Simulation summary

Within r2SCAN, SrTi$_2$ZrO$_6$ [P4/mmm] (pressurized to 16 GPa) is found to have a volume per atom of 10.8 Å³/atom.